{"formula": "tetragonal ordered Sc0.5In0.5N", "sg": "I41/amd", "xc": "PET-OMAD-S (machine-learned potential)", "K0 [GPa]": 179}